r²SCAN+U predicts that CoV3O6 [P1] (remark: the magnetic order is undecided) has a largest atomic moment of 2.53 μB and a magnetisation of 0.23 T.
DFT (r2SCAN) gives AgKRbF6 [Cm] a largest atomic moment of 0.37 μB, a magnetisation of 0.00 T and a lead of parallel spins over the best other order of -2 meV per magnetic atom.
r²SCAN+U gives Fe2KF7 [Cmc2_1] a largest atomic moment of 4.09 μB, a magnetisation of 0.00 T and a lead of parallel spins over the best other order of -119 meV per magnetic atom.
r²SCAN+U predicts that Fe4CoGeO8 [Imm2] has a largest atomic moment of 3.88 μB, a magnetisation of 1.16 T and a lead of parallel spins over the best other order of -63 meV per magnetic atom.
DFT (r2SCAN) gives ordered Hf0.5Ti0.5Fe2 [F-43m] a largest atomic moment of 2.49 μB, a magnetisation of 0.99 T and a size of the spin polarisation at Fermi level of 4 %.
DFT (r2SCAN) gives RuLi3 [Cmcm] (remark: the magnetic order is undecided) a largest atomic moment of 1.38 μB, a magnetisation of 0.24 T, a size of the spin polarisation at Fermi level of 58 % and a lead of parallel spins over the best other order of 0.9 meV per magnetic atom.
DFT (PBE) gives Y2CoCu [Fm-3m] a largest atomic moment of 0.59 μB, a magnetisation of 0.04 T, a size of the spin polarisation at Fermi level of 2 % and a lead of parallel spins over the best other order of 14 meV per magnetic atom.
DFT (r2SCAN) gives BaMnCuP2 [P42/mmc] a largest atomic moment of 3.62 μB, a magnetisation of 0.46 T, a size of the spin polarisation at Fermi level of 100 % and a lead of parallel spins over the best other order of 37 meV per magnetic atom.